Computed values

rhombohedral BO3V (space group No. 167), on the lattice of CrBO3; PBEsol; mean nearest-neighbour (NN) spacing 1.500 angstrom; V-site bond length averaged over the 6 nearest neighbours 1.988 angstrom